Simulation summary

| crystal | system | theory | remark | segregation energy E_seg with respect to the middle of the film (negative values favor segregation) [eV per Si] |
|---|---|---|---|---|
| substrate-free HfO2 film 6 cation layers thick, cut parallel to the (-111) plane of the monoclinic P21/c crystal | bare, doped with 1 Si for Hf per 44 Å² cell, dopants in the outermost cation layer | LDA on r²SCAN+rVV10 geometries | the same calculation in r2SCAN+rVV10 missed its lab check | -0.819 |